## L10 MnGa (space group P4/mmm)
SevenNet-0 (machine-learned potential) results
mean atomic volume: 13.5 A^3/atom